DFT results

r2SCAN on HSE06 geometries run on diamond cubic Si, vacancy–germanium defect pair (V_Si–Ge_Si), charge -1, spin 3/2, about C3v symmetry, nucleus: Si with 4 Si at 2.36 to 2.37 Å, 3.94 Å from the atom with the most spin, mean of 3 alike (remark: the ground state is unsure) finished: net spin on the atom (in its Voronoi cell) = 0.034 electrons